First-principles data

a-InGaZnO$_4$ at a low density of 5.24 g/cm³, In atom (bonded to 5 O; 3.78 Å from the defect) at interstitial H (charge -1; as a hydroxyl; nearest metals Zn at 2.3 Å, Zn at 2.6 Å, In at 2.9 Å, In at 3.0 Å and In at 3.3 Å) by r²SCAN (remark: not checked against measurements; a learned potential made the glass; metals trap two of the electrons, and in HSE06 such forms are almost never as stable as charge +1; without the cell's charged background, about 0.2 eV higher per unit of positive charge; with the core hole its sign may differ) → In 1s binding energy shift without final-state effects, relative to the In average in the defect-free film -0.10 eV, In 1s BE shift (initial state only, same atom, defective minus pristine) 0.09 eV